{"compound": "IrKTe2", "space_group": "P-3m1, #164", "method": "r2SCAN+D3(BJ)-ATM", "mean atomic volume [Å^3/atom]": 28}
{"compound": "Au3AgTa6", "space_group": "Amm2, #38", "method": "EAM (force field)", "remark": "doubtful: it relaxed to a cell whose proportions differ from the given one's by over 8%", "GH [GPa]": 44.41, "Young's modulus (Voigt–Reuss–Hill average) [GPa]": 121.5, "highest Gamma-point phonon wavenumber of the calculated cell [1/cm]": 160.3, "Ta3Au2–Ta3Ag2 mixing energy (I4/mmm endmembers as reference) [meV/atom]": -5.822, "Poisson's ratio νH in the Hill approximation": 0.368, "polycrystalline longitudinal elastic wave velocity vl [km s⁻¹]": 3.612}
{"compound": "primitive mixed CuAu SnZnCu2Se4", "method": "r2SCAN", "DOS within ~0.4 eV of EF [states/eV per atom]": 0.188, "highest Gamma-point phonon wavenumber of the calculated cell [1/cm]": 222.4}
{"compound": "CsI", "space_group": "Fm-3m", "method": "r2SCAN", "Poisson's ratio νH in the Hill approximation": 0.303, "polycrystalline longitudinal elastic wave velocity vl [km s⁻¹]": 2.053, "transverse sound velocity vt of the polycrystalline aggregate [km s⁻¹]": 1.091, "θD from elastic constants [K]": 93.15, "measured": "CsI (CsCl structure, Pm-3m): longitudinal speed of sound = 2.212 km/s (polycrystal, derived from elastic constants and density, VRH average), Debye temperature = 126.2 K (from elastic constants, near 0 K); CsI (CsCl type, Pm-3m): Poisson's ratio = 0.255 (286 K, Hill average from single-crystal constants, ultrasonic pulse), transverse speed of sound = 1.276 km/s (286 K, Hill average from single-crystal constants, ultrasonic pulse)"}
{"compound": "TaAlPb2O6", "space_group": "Fm-3m, #225", "method": "PBEsol", "B0 [GPa]": 189}
{"compound": "SnPb5S2Te4", "space_group": "Pm, #6", "system": "-1.2% isotropic strain within the (100) plane", "method": "r2SCAN", "mean atomic volume [Å^3/atom]": 32}
{"compound": "Mg4ZnS3Se2", "space_group": "R3m", "method": "r2SCAN", "remark": "without LO-TO splitting", "highest optical phonon frequency at Γ [1/cm]": 402}
{"compound": "AlSc2N3", "space_group": "P-3m1, #164", "system": "-0.5% isotropic strain within the (0001) plane", "method": "PBEsol", "mean atomic volume [Å^3/atom]": 10}